Calculated properties

Ca3YPt4 in I4/mmm, neutral Pt vacancy, 32-atom cell | HSEsol (remark: doubtful) | electronic DOS in a window of about ±0.4 eV centered on the Fermi energy 0.290 states/eV per atom